DFT results

* Cu4S3O in #121, P = 2.5 GPa: GGA-PBEsol (remark: without LO-TO splitting) maximum zone-center phonon frequency (no LO-TO splitting) 416 cm^-1
* Rb2AgBi in Cmcm: GGA-PBEsol (remark: without LO-TO splitting) maximum zone-center phonon frequency (no LO-TO splitting) 168 cm^-1